crystal	space group	theory	unscreened plasma energy of free electrons [eV]	plasmonic quality −ε1/ε2 at 633 nm	sunlight absorbed by an opaque piece [%]	daylight through a 10 nm film [%]	width of hyperbolic range [eV]	mean interband ε2 from 800 to 2500 nm
MnNi₃	P6₃/mmc	r2SCAN	5.43	0.09	37	19	0.00	30